Calculated properties

Within PET-OMat-S (machine-learned potential), tetragonal F1 Mn1 Sb1 Sr1 [#129] (biaxial ε∥ = -0.75%, (001) plane) (remark: doubtful: it relaxed to a cell whose proportions differ from the given one's by over 8%) is found to have a strain energy of 0.523 meV per atom and an average in-plane stress (tensile positive) of 0.167 GPa.
tetragonal Al3 As2 P1 [#119] was studied in LAK, where its calculated VBM–CBM gap equals 2.20 eV.
Pb2MoO5 [C2/m] was studied in HSE06@PBE, where its calculated direct band gap equals 4.273 eV.
orthorhombic C1 Si5 Sn2 [#35] (under 2 GPa) was studied in PET-OMat-S (machine-learned potential), where its atomic volume equals 20.3 Å³/atom.
Within PBEsol, rhombohedral Nb1 O6 Pb2 Zr1 [#160] is found to have a DOS near EF (about ±0.2 eV) of 0.374 states/eV per atom.
cubic As1 Cu4 Mg4 P3 [#215] was studied in MACE-MPA-0 (machine-learned potential), where its Voigt–Reuss–Hill shear modulus equals 29.35 GPa, its Young's modulus (Voigt–Reuss–Hill average) equals 78.23 GPa, its c11 equals 106.4 GPa, its c12 equals 63.55 GPa and its c44 equals 36.24 GPa.
Within RPBE, BaSr2P2O8 [R-3m] (+1.5% biaxial strain in the (0001) plane) is found to have a conduction-band effective mass of 0.43 m_0.
Within MACE-MPA-0 (machine-learned potential), rhombohedral In1 Na1 Se2 [#166] is found to have a formation energy of -0.82 eV atom⁻¹.
Within PBEsol, a free-standing 2D crystal of As1 Cl1 Lu1 Na1 (remark: doubtful) is found to have an electron affinity of 4.13 eV.
orthorhombic Mn1 Ru1 S4 [#65] was studied in LDA (remark: not the ground state), where its DOS near EF (about ±0.2 eV) equals 0.873 states/eV per atom, its spin polarization P close to the Fermi level equals -20.39 % and its largest single-site spin moment (m_max) equals 1.459 Bohr magnetons.
Within PW91, Al2AsSb [C222] (remark: doubtful: it includes the strain energy of another functional's geometry) is found to have a formation energy of -0.35 eV atom⁻¹.
orthorhombic As1 B3 Sb2 [#44] was studied in SCAN, where its directionally averaged hole effective mass (harmonic mean) equals 0.209 m_0.
Within PBE+U, tetragonal Cs2 F7 Mn2 Rb1 [#139] is found to have a lattice parameter a of 4.361 Å and a length of lattice vector c of 23.54 Å.
Within EAM (force field), tetragonal Co6 Ti1 W1 [#123] (biaxial ε∥ = +2.25%, (001) plane) is found to have an atomic volume of 12.5 Å³/atom.
trigonal As1 Bi1 Ge2 Te5 [#156] (P3m1 configuration, 30% heteroatomic pairs) was studied in LAK (remark: doubtful: it includes the strain energy of another functional's geometry), where its formation energy equals 0.07 eV atom⁻¹.
cubic Au1 Ge1 Ni2 [#225] (under 3 GPa) was studied in PET-OMat-S (machine-learned potential), where its atomic volume equals 13.3 Å³/atom.
monoclinic ordered In0.6Al0.4As [#8] (biaxial ε∥ = -1.5%, (100) plane) was studied in MACE-MPA-0+D3(BJ) (machine-learned potential), where its atomic volume equals 25.6 Å³/atom.
InAl7N8 [P4/mmm] (+2% biaxial strain in the (001) plane) was studied in PBEsol (remark: doubtful), where its conduction-band effective mass equals 0.37 m_0.
Within PBE, trigonal tin dioxide (SnO2) [#154] (with the lattice vectors of TiO2) is found to have a calculated direct band gap of 2.010 eV. In experiments on SnO2 (P42/mnm), the band gap is 3.5 eV (n-type electrode).
Within revPBE, tetragonal As2 B4 P1 Sb1 [#111] is found to have a calculated VBM–CBM gap of 0.92 eV.
B27 titanium monosilicide (under 6 GPa) was studied in PBE, where its calculated VBM–CBM gap equals 0.00 eV. Experimentally, TiSi (Pnma) at ambient pressure has a band gap of 0 eV (metallic, no gap).
Fe4Co3Pt [Im-3m] was studied in LDA (remark: doubtful: it includes the strain energy of another functional's geometry), where its formation energy equals 0.10 eV atom⁻¹.
Within PBE, monoclinic Ag2 Hf1 O6 W1 [#5] is found to have a calculated VBM–CBM gap of 1.40 eV.
Within SevenNet-0 (machine-learned potential), spinel cadmium thioaluminate is found to have a Voigt–Reuss–Hill shear modulus of 27.75 GPa, a Young's modulus (Voigt–Reuss–Hill average) of 75.03 GPa, a c11 of 103.5 GPa, a c12 of 74.96 GPa and a c44 of 43.20 GPa.